With HSE06, we obtain for TlF [P4/nmm] (at 1.5 GPa) a calculated E_g of 3.42 eV. Calculations on MoSi2-type PdTi2 [I4/mmm, no. 139] (+0.75% biaxial strain in the (110) plane) with HSE06 yield a mean density of states in a window of roughly ±0.2 eV centred on E_F of 0.478 states/eV per atom, a Fermi-surface average of v_F of 5.572 10⁵ m/s, an energy relative to the unstrained structure of 1.483 meV per atom and a mean in-plane stress σ_∥ (positive = tensile) of 1.888 GPa. Calculations on Zr2SeS [Imma, no. 74] with GFN1-xTB (tight binding) (remark: doubtful: it relaxed to a cell whose proportions differ from the given one's by over 8%; without LO-TO splitting) yield a highest phonon wavenumber at q = 0 (without LO–TO splitting) of 194 1/cm. With LDA, we obtain for Tl2AgNaS2Se2 [C2, no. 5] (remark: doubtful: it includes the strain energy of another functional's geometry) a ΔE_f of -0.34 eV/atom.